First-principles data

Formula	Symmetry	System	Functional	Remark	Change of the net moment by a vacancy [μB]
KHo2CuSe4 (potassium holmium copper selenide)	Cmcm	neutral Cu-site vacancy (VCu)	r2SCAN	4f moments left out	0.00
Sr8Ga16S31 (strontium gallium sulfide)	P1	neutral S-site vacancy (VS)	r2SCAN	-	0.00
Mo3Pt2N (molybdenum platinum nitride)	P4132	neutral N-site vacancy (VN)	r2SCAN	-	0.00
Mg3Pt intermetallic	P63/mmc	neutral Pt-site vacancy (VPt)	r2SCAN	-	0.00
Mg2Cd3Se5 (magnesium cadmium selenide)	I-4m2	neutral Cd-site vacancy (VCd)	r2SCAN+rVV10	-	0.00
Y3GaS2 (yttrium gallium sulfide)	Cmcm	neutral Y-site vacancy (VY)	r2SCAN+rVV10	-	0.00
CaPtGe (calcium platinum germanide)	Pnma	neutral Ca-site vacancy (VCa)	PBEsol	-	0.00
CaNiSi2 (calcium nickel silicide)	Cmcm	neutral Ni-site vacancy (VNi)	r2SCAN	-	0.00
chalcopyrite CuAlSe2	-	neutral Cu-site vacancy (VCu)	r2SCAN	-	0.00
AgFe(SeO3)2	Pna21	neutral Fe-site vacancy (VFe)	r2SCAN+U	-	4
Y3Ti5N8 (yttrium titanium nitride)	R-3m	neutral N-site vacancy (VN)	r2SCAN	-	0.00
Ag2Ga2Te3S	C2	neutral S vacancy	r2SCAN+rVV10	-	0.00
CdGaSbS	Pca21	neutral Cd-site vacancy (VCd)	r2SCAN+rVV10	-	0.93
La2CoGaO6	Pmma	neutral O vacancy	r2SCAN+rVV10	-	0.00
TiGeO4	Cmmm	neutral Ti-site vacancy (VTi)	r2SCAN	-	0.00
GeAsSe	Pnna	neutral Ge vacancy	r2SCAN+rVV10	-	0.00
LaPd2Ge2	I4/mmm	neutral Pd vacancy	r2SCAN	-	0.00
Y2CuAg	P4/mmm	neutral Cu vacancy	r2SCAN	-	0.00
FeGa2(PO4)3	C2	neutral O-site vacancy (VO)	r2SCAN+U	-	0.00
MnFe7 intermetallic	I4/mmm	neutral Fe-site vacancy (VFe)	r2SCAN	-	-1.59
Zr3GeN	Cmcm	neutral N-site vacancy (VN)	r2SCAN	-	0.00
ZnTiN2 (zinc titanium nitride)	R-3m	neutral N-site vacancy (VN)	r2SCAN	-	0.00
MnCoGa intermetallic	I4mm	neutral Co-site vacancy (VCo)	r2SCAN	-	-1
Pb2GeTeSe2	P3m1	neutral Se-site vacancy (VSe)	r2SCAN+rVV10	-	0.00